First-principles data

rhombohedral Al2MgSe4 in R-3m
functional: perturbation theory for the dielectric response (r2SCAN)
optical dielectric constant entering the Fröhlich polaron model: 5.25

monoclinic Y2SrSe4 in P2/m
functional: perturbation theory for the dielectric response (r2SCAN)
optical dielectric constant entering the Fröhlich polaron model: 5.51

NaInBr2 in P4/mmm
functional: perturbation theory for the dielectric response (r2SCAN)
optical dielectric constant entering the Fröhlich polaron model: 5.16

monoclinic NaGeClF2 in P21/m
functional: perturbation theory for the dielectric response (r2SCAN)
optical dielectric constant entering the Fröhlich polaron model: 2.98

tetragonal ZnNaP in P4/nmm
functional: DFT-r2SCAN
optical dielectric constant entering the Fröhlich polaron model: 7.86
static dielectric constant ε_0 in the Fröhlich polaron model: 15.7

CaLu2Se4 in P2/m
functional: perturbation theory for the dielectric response (r2SCAN)
optical dielectric constant entering the Fröhlich polaron model: 5.99

cubic Y2CaTe4 in Fd-3m
functional: perturbation theory for the dielectric response (r2SCAN)
optical dielectric constant entering the Fröhlich polaron model: 6.03

orthorhombic Y2Se2S in Cmcm
functional: perturbation theory for the dielectric response (r2SCAN)
optical dielectric constant entering the Fröhlich polaron model: 7.39

trigonal CaLi2S2 in P-3m1
functional: perturbation theory for the dielectric response (r2SCAN)
optical dielectric constant entering the Fröhlich polaron model: 4.10

tetragonal Ga2ZnSe4 in P-42m
functional: perturbation theory for the dielectric response (r2SCAN)
optical dielectric constant entering the Fröhlich polaron model: 6.90

tetragonal MgNaP in P4/nmm
functional: perturbation theory for the dielectric response (r2SCAN)
optical dielectric constant entering the Fröhlich polaron model: 5.91

tetragonal BeMgSe2 in I-42d
functional: perturbation theory for the dielectric response (r2SCAN)
optical dielectric constant entering the Fröhlich polaron model: 4.95

hexagonal Zr2N2Se in P63/mmc
functional: DFT-r2SCAN
optical dielectric constant entering the Fröhlich polaron model: 9.34
static dielectric constant ε_0 in the Fröhlich polaron model: 22.9

Cs2Te2 in Pbam
functional: perturbation theory for the dielectric response (r2SCAN)
optical dielectric constant entering the Fröhlich polaron model: 5.03

rhombohedral CsGeF3 in R3m
functional: perturbation theory for the dielectric response (r2SCAN)
optical dielectric constant entering the Fröhlich polaron model: 2.54

trigonal Be5Sb2Br4 in P31m
functional: perturbation theory for the dielectric response (r2SCAN)
optical dielectric constant entering the Fröhlich polaron model: 5.18

rhombohedral SnZr2BaO6 in R3m
functional: perturbation theory for the dielectric response (r2SCAN)
optical dielectric constant entering the Fröhlich polaron model: 4.90

trigonal Ba2H2BrF in P3m1
functional: perturbation theory for the dielectric response (r2SCAN)
optical dielectric constant entering the Fröhlich polaron model: 3.53

tetragonal SnZn2Se4 in I-4
functional: perturbation theory for the dielectric response (r2SCAN)
optical dielectric constant entering the Fröhlich polaron model: 7.26

rhombohedral FrGeCl3 in R3m
functional: perturbation theory for the dielectric response (r2SCAN)
optical dielectric constant entering the Fröhlich polaron model: 3.84

orthorhombic HfCa2Te4 in Cmmm
functional: DFT-r2SCAN
optical dielectric constant entering the Fröhlich polaron model: 7.24
static dielectric constant ε_0 in the Fröhlich polaron model: 21.3
mean longitudinal optical phonon energy ħω_LO: 20 meV

orthorhombic Zn3SbBr3 in Pmm2
functional: perturbation theory for the dielectric response (r2SCAN)
optical dielectric constant entering the Fröhlich polaron model: 5.02

monoclinic MgY2Te4 in P2/m
functional: perturbation theory for the dielectric response (r2SCAN)
optical dielectric constant entering the Fröhlich polaron model: 8.18

tetragonal Cu2BaS2
functional: perturbation theory for the dielectric response (r2SCAN)
optical dielectric constant entering the Fröhlich polaron model: 8.46

monoclinic NaGeBrF2 in P21/m
functional: perturbation theory for the dielectric response (r2SCAN)
optical dielectric constant entering the Fröhlich polaron model: 3.24

defect chalcopyrite Al2HgSe4
functional: perturbation theory for the dielectric response (r2SCAN)
optical dielectric constant entering the Fröhlich polaron model: 6.43